First-principles data

Compound; Space group; Method; net magnetization [μB/atom]
NaGeTe2; P-1; r2SCAN; 0.0